Calculated properties

PBEsol+DMFT at 600 K, paramagnetic gives Cs$_{4}$Ni$_{3}$IrO$_{8}$ in #38 (double counting: following, kelvin: 600) an E$_{g}$ (DMFT, paramagnetic) of 0.0 eV, a largest persistent on-site moment along one axis in the paramagnetic DMFT solution of 1.0 μ_B and a largest DMFT instantaneous on-site magnetic moment (z component) of 1.36 μ_B.

r2SCAN predicts that Ba$_{2}$PdSi$_{2}$O$_{7}$ in #113 has a volume of 15.8 Å³ per atom.

r2SCAN predicts that Zn$_{3}$Al$_{2}$Se$_{6}$ in #146 has a formation energy per atom of -0.92 eV atom⁻¹.

the learned potential PET-OMATPES (at r2SCAN+rVV10's structures) predicts that CsMnCu$_{3}$As$_{2}$ in #62 has a MLIP formation energy of -0.297 eV atom⁻¹, a ΔE vs. the mixture or the other trial (MLIP) of 40 meV per atom and a residual pressure from a machine-learned potential at the DFT-optimized cell of 1.5 GPa.

r2SCAN predicts that LiGaO$_{2}$ in #154 has a calculated density of 4.34 g/cm3 and a cohesion energy of 4.64 eV atom⁻¹. Experiment gives LiGaO2 (orthorhombic, class 2mm, Pna21) a density of 4.19 g/cm³.

r2SCAN gives Zn$_{2}$GaCr$_{3}$O$_{8}$ in #166 a volume of 10.3 Å³ per atom.

r2SCAN predicts that Mg$_{2}$VO$_{3}$ in #44 has a net magnetic moment μ of 0.00 μB/atom.

r2SCAN+rVV10 predicts that RbVO$_{2}$ in #122 has a calculated density of 4.24 g/cm3, a cohesion energy of 5.11 eV atom⁻¹ and a DOS(E$_{F}$) of 0.03 per eV per atom.

G0W0 from r2SCAN (with r2SCAN's spin-orbit coupling added) gives K$_{2}$GeSe$_{3}$ in #2 a computed lowest direct energy gap at the G0W0 level including spin–orbit interaction of 3.53 eV and a computed difference between the direct and fundamental band gaps (G0W0+SOC) of 0.06 eV.

PBE predicts that Cs$_{2}$K$_{4}$Fe$_{2}$O$_{5}$ in #12 has a net magnetic moment μ of 0.00 μB/atom.

r2SCAN predicts that Cs$_{4}$Ni$_{3}$RhO$_{8}$ in #38 (remark: the magnetic order is undecided) has a net magnetic moment μ of 0.00 μB/atom.

PBE predicts that Tl2AgCrF6 in Fm-3m has a formation energy per atom of -2.02 eV atom⁻¹.